Pt interface diffusion at the Cu(111) ∥ β-Si3N4(0001) CSL interface, domain-matched at 9:1 surface unit cells, 0° twist, Si3N4 carrying strains of -0.3% and -0.3%; DFT (r2SCAN) (remark: this method missed its lab check; an idealized interface; may depend on the cell's width); Em of the Pt interstitial/interstitialcy along [-101]: 2.55 eV; Em of the Pt interstitial/interstitialcy along [1-21]: 2.55 eV